Calculated properties

The complex formed by substitutional N on the O site and substitutional Al on the Y site (NO–AlY) in cubic yttrium(III) oxide (charge +4, C1 symmetry, local vibrational mode: the 2nd highest of 6, an asymmetric O-N-O stretch) was studied in RPBE at r²SCAN's lattice (remark: its lab check passed, but had no case like this), where its harmonic wavenumber ν̃ equals 906 cm^-1. Within TASK, interstitial O near the interface of amorphous Al2O3 on amorphous InGaZn4O7 (0.7 Å into the amorphous Al2O3 from interface 1, bonded to 1 Al + 3 Zn at charge +1, bonded to 1 Al + 1 Ga + 1 Zn at charge -2) (remark: one site in one model; a metastable level in HSE06; the glass itself may hold the carrier; not converged with the cell's size; the same calculation in HSE06 missed its lab check) is found to have a -1/-2 CTL referenced to the VBM of amorphous InGaZn$_{4}$O$_{7}$ of 0.48 eV. Within optB88-vdW on rev-vdW-DF2 geometries, an ordered monolayer of the amine C12H27N (R-NH2 → RNH2*, R = dodecyl) on bare rutile GeO2(110) (3.74 molecules per nm², 2 per cell) (remark: this kind of calculation missed its lab check; sensitive to the slab's thickness; such changes were mostly too negative) is found to have a coating-induced work function change Δφ from the vacuum level shift under flat-band conditions of -3.24 eV. gaseous SnCl2(OtBu) (name: (tert-butoxo)dichlorotin) was studied in binary-encounter-Bethe (BEB) theory on G0W0 levels//ωB97X-D3(BJ) (remark: not checked against measurements), where its electron energy at the ionization cross section maximum equals 71 eV.